DFT results

Compound, Symmetry, System, Theory, Remark, Total magnetic moment per atom [μB/atom]
Sr2FeZnO6, Fm-3m, at 9 GPa, GGA-PBEsol, -, 0.40
U2NBiSe2, P-4m2, -, rVV10, -, 0.89
UPd₂Si₂, "I4/mmm, no. 139", (001) in-plane biaxial strain of +3.6%, LDA, -, 0.00
MgCoSn, "P4/nmm, no. 129", -, GGA-PBEsol, -, 0.03
Zr₂TaMn₃, "P4/mmm, no. 123", "+1.6% strain along [001], no Poisson relaxation", GGA-PBEsol, doubtful, 0.00
Co₅PtAl₆, "Cmmm, no. 65", -, r²SCAN, -, 0.20
AlB2-type USi₂, -, (101̄0) in-plane biaxial strain of +2%, WC, -, 0.52
TiW3Co8, P-4m2, -, r²SCAN, -, 1.23
TiFe₅, "F4̄3m, no. 216", -, HSEsol, doubtful, 2.03
Nb6Co5Cu, Immm, -, r²SCAN, -, 0.78
Fe₂S₃, "P2₁/m, no. 11", -, GGA-PBEsol, -, 0.04
YFeB, "P4/nmm, no. 129", "(001) biaxial strain, ε_∥ = +3%, ε_⊥ = 0", PBEsol+SOC, -, 0.00
TaCrNb₂C₄, "C2/m, no. 12", -, GGA-PBEsol, -, 0.18
Ir₂Co₃PtAl₂, "Pmmm, no. 47", -, HISS, -, 0.89
UWB4, Cmmm, +1% biaxial strain in the (001) plane, GGA-PBEsol, doubtful, 0.12
VPb₂, "P6₂22, no. 180", -, HSE12, not the ground state, 1.17